tetragonal K5PtAgO2 in P4/mmm, no. 123 was studied in r²SCAN, where its heat of formation equals -0.76 eV/atom.

trigonal La9Ir2Sn3 in P-3m1, no. 164 was studied in mBEEF, where its DOS near EF (about ±0.4 eV) equals 0.975 states/eV per atom.

Within TASK, trigonal Cd3Zn3S2Se4 in P3m1, no. 156 is found to have a calculated minimum direct energy gap of 2.388 eV.

Within HSE06, monoclinic Cd4GeSiO8 in P2/m, no. 10 (+1.6% biaxial strain in the (010) plane) is found to have a V/N of 11.4 A^3/atom.

Within rev-vdW-DF2, trigonal ordered VS0.8Se1.2 in P3m1, no. 156 (-1.2% uniaxial strain along [1-100]) is found to have a DOS near EF (about ±0.4 eV) of 0.659 states/eV per atom, an energy relative to the unstrained structure of 1.218 meV/atom and a uniaxial stress σ (positive in tension) of -1.762 GPa.

trigonal Mg2Y3Sn in P-3m1, no. 164 was studied in SevenNet-l3i5 (machine-learned potential), where its heat of formation equals -0.38 eV/atom.

Within WC, tetragonal BaCrS2 in P4/nmm, no. 129 (+1.5% biaxial strain in the (001) plane) is found to have a magnetization M of 0.99 μ_B/atom.

CO2 in P42/mnm was studied in rVV10, where its minimum optical phonon frequency ω_min at the Γ point (imaginary modes negative) equals 98.35 1/cm.